r2SCAN+rVV10 predicts that C9H19Cl2N3O5Pt (space group P-1) has a SOC-corrected cohesive energy of 4.31 eV/atom.

r2SCAN predicts that the hafnium oxide HfO2 (space group C2/m) has a SOC-corrected cohesive energy of 7.58 eV/atom. Measurements on HfO2 (monoclinic, P21/c) find a cohesive energy of 7.6959 eV per atom (0 K).

r2SCAN gives intermetallic Sc3Hf2 (space group C2/c) a SOC-corrected cohesive energy of 4.78 eV/atom.

r2SCAN+rVV10 gives Cl8 H2 Ir1 Rb1 (space group P-1) a SOC-corrected cohesive energy of 2.81 eV/atom.

r2SCAN predicts that the calcium scandium tantalum oxide Ca2ScTaO6 (space group P21/m) has a SOC-corrected cohesive energy of 6.75 eV/atom.

r2SCAN predicts that the lanthanum rhodium iridium boride LaRh2IrB (space group P4/mmm) has a SOC-corrected cohesive energy of 6.05 eV/atom.

r2SCAN gives intermetallic MgTiIrAl (space group F-43m) a SOC-corrected cohesive energy of 4.81 eV/atom.

r2SCAN predicts that the potassium yttrium tantalum oxide K3YTa2O8 (space group P-3m1) has a SOC-corrected cohesive energy of 6.07 eV/atom.